MnFe$_{2}$Co$_{3}$(010) in Cmmm, no. 65 (8.0 Å film) was studied in HSE06 hybrid DFT, where its density of states within about 0.2 eV of the Fermi energy equals 0.324 states/eV per atom, its spin polarisation in the vicinity of the Fermi level equals -29.46 % and its largest atomic spin magnetic moment equals 3.927 Bohr magnetons.